We ran r2SCAN on Nb4NiP in P4/mcc and found that its energy of formation is -0.50 eV/atom. When Co<sub>7</sub>LiO<sub>8</sub> in I4/mmm is calculated with r2SCAN+U, the energy of formation is -1.31 eV/atom.